At the PBE level, InGa3N4 in Amm2 (-1.5% (010) biaxial strain) shows a longest N–neighbour distance in the first coordination sphere of 2.129 Å and an out-of-plane strain normal to (010) of 0.946 %. According to PBEsol, Hf6ZrTaN8 in Fmm2 (+1% (100) biaxial strain) has a longest N–neighbour distance in the first coordination sphere of 2.288 Å and an out-of-plane strain normal to (100) of -0.535 %. At the LDA level, AlB3N3P in Cm (-1.5% uniaxial strain along [001]) shows a longest N–neighbour distance in the first coordination sphere of 1.614 Å and an average lateral strain of 0.207 %. At the PBE level, Zr3AlN in Cmcm (-0.5% (001) biaxial strain) shows a longest N–neighbour distance in the first coordination sphere of 2.317 Å and an out-of-plane strain normal to (001) of 0.336 %. At the r2SCAN level, HfZrN in Cmmm (+1% uniaxial strain along [010]) shows a longest N–neighbour distance in the first coordination sphere of 2.292 Å and an average lateral strain of -0.216 %. At the PBEsol level, Fe3Ga3N4Cl4 in Imm2 (+0.8% (001) biaxial strain) shows a longest N–neighbour distance in the first coordination sphere of 2.030 Å and an out-of-plane strain normal to (001) of -0.908 %. According to PBE, ScBN2 in C2/m (+1.2% (001) biaxial strain) has a longest N–neighbour distance in the first coordination sphere of 1.579 Å and an out-of-plane strain normal to (001) of -1.217 %. According to PBEsol, Ge5SiN8 in Pm (-2% (100) biaxial strain) has a longest N–neighbour distance in the first coordination sphere of 1.862 Å and an out-of-plane strain normal to (100) of 1.687 %.